First-principles data

Compound; Symmetry; Case; Theory; Remark; Result
Y4AlS3; I4/mmm; -; PET-OMat-S (machine-learned potential); -; lowest q = 0 optical phonon frequency ν_opt (minus sign if imaginary) 97.05 cm^-1
trigonal PdAu5Ga2Bi2; P3m1; -; PET-OMat-S (machine-learned potential); doubtful: it relaxed to a cell whose proportions differ from the given one's by over 8%; lowest q = 0 optical phonon frequency ν_opt (minus sign if imaginary) 12.69 cm^-1
orthorhombic Pb4O2TeSe; Amm2; -; MACE-MPA-0 (machine-learned potential); -; lowest q = 0 optical phonon frequency ν_opt (minus sign if imaginary) -49.17 cm^-1
Cu2SnS2Te; Imm2; -; SG4; -; lowest q = 0 optical phonon frequency ν_opt (minus sign if imaginary) 50.42 cm^-1
orthorhombic Co2PtNi2Al3; Pmm2; -; MACE-MPA-0 (machine-learned potential); -; lowest q = 0 optical phonon frequency ν_opt (minus sign if imaginary) -34.59 cm^-1
tetragonal Ti5Ni4Pt; P4/mmm; -; PET-OMat-S (machine-learned potential); -; lowest q = 0 optical phonon frequency ν_opt (minus sign if imaginary) 46.24 cm^-1
hcp Ru; P63/mmc; +1.6% biaxial strain in the (0001) plane, other dimensions held; EAM (force field); -; lowest q = 0 optical phonon frequency ν_opt (minus sign if imaginary) 184.9 cm^-1
trigonal Mg6Rh2Pt; P-3m1; -; PET-OMAD-S (machine-learned potential); -; lowest q = 0 optical phonon frequency ν_opt (minus sign if imaginary) 63.36 cm^-1
tetragonal MgSbAlTe4; I-4; -; PET-OMAD-S (machine-learned potential); -; lowest q = 0 optical phonon frequency ν_opt (minus sign if imaginary) 37.99 cm^-1
tetragonal CaZn2O3; I-4m2; -; DFT-PBEsol; -; "lowest q = 0 optical phonon frequency ν_opt (minus sign if imaginary) 110.6 cm^-1; mean clamped-ion dielectric constant 4.330; directionally averaged long-wavelength refractive index 2.081"
orthorhombic InYO2; Cccm; -; MACE-MPA-0 (machine-learned potential); -; lowest q = 0 optical phonon frequency ν_opt (minus sign if imaginary) -188.8 cm^-1
CuInSeS; P-4; -; PET-MAD-S 1.6 (machine-learned potential); -; lowest q = 0 optical phonon frequency ν_opt (minus sign if imaginary) 46.43 cm^-1
trigonal MgTiN2; P3m1; -; PET-OMat-S (machine-learned potential); -; lowest q = 0 optical phonon frequency ν_opt (minus sign if imaginary) 56.05 cm^-1
cubic Fe6PtPd; Fm-3m; -; DFT-PBEsol; -; lowest q = 0 optical phonon frequency ν_opt (minus sign if imaginary) 90.26 cm^-1
monoclinic C6H11F6N2P; P2_1/c; -; PET-OMat-S+D3(BJ) (machine-learned potential); -; lowest q = 0 optical phonon frequency ν_opt (minus sign if imaginary) 36.59 cm^-1
monoclinic CoCuNi4Al8; P2/m; -; MACE-MPA-0 (machine-learned potential); -; lowest q = 0 optical phonon frequency ν_opt (minus sign if imaginary) 118.3 cm^-1